Computed values

According to r2SCAN, a neutral missing carbon atom (v(C)) (site 1 of 2) in rhombohedral TaNbC₂ (space group R3m) (28-atom cell) has a density of electronic states g(E) within roughly 0.4 eV on either side of the Fermi level of 0.243 states/eV per atom.
At the r2SCAN+rVV10 level, tetragonal Ti₂NbMn₃ (space group P4/mmm) (remark: doubtful) shows a density of electronic states g(E) within roughly 0.4 eV on either side of the Fermi level of 0.691 states/eV per atom, a spin polarisation in the vicinity of the Fermi level of -48.61 % and a maximum atom-resolved spin moment of 2.783 Bohr magnetons.
At the HSE06 level, a bismuth dopant on a molybdenum site (Bi(Mo)) (site 2 of 6) in trigonal Nb₂Mo₆CN₇ (space group P3m1) (16.7% Bi) (remark: doubtful: this method may have relaxed the cell to another structure than the given one) shows a density of electronic states g(E) within roughly 0.4 eV on either side of the Fermi level of 0.237 states/eV per atom.
According to PBEsol, neutral antisite copper on the silicon sublattice (Cu(Si)) in trigonal SrMgCu₂Si₂ (space group P3̄m1) (24-atom cell) has a density of electronic states g(E) within roughly 0.4 eV on either side of the Fermi level of 0.402 states/eV per atom.
At the PBEsol level, a neutral Pd vacancy in Sr3Pd2As3 (space group P21/m) (32-atom cell) shows a density of electronic states g(E) within roughly 0.4 eV on either side of the Fermi level of 0.371 states/eV per atom.
At the HSEsol level, a neutral Ti vacancy (next to 3 N) in Ti4BN2 (space group Cmcm) (42-atom cell) shows a density of electronic states g(E) within roughly 0.4 eV on either side of the Fermi level of 0.351 states/eV per atom.
At the vdW-DF3-opt1 level, orthorhombic TaIrSi (space group Pnma) shows a density of electronic states g(E) within roughly 0.4 eV on either side of the Fermi level of 0.319 states/eV per atom.
According to r2SCAN+rVV10, a cobalt dopant on a platinum site (Co(Pt)) in cubic PtZn₃ (space group Pm3̄m) (1 in 8) has a density of electronic states g(E) within roughly 0.4 eV on either side of the Fermi level of 0.336 states/eV per atom.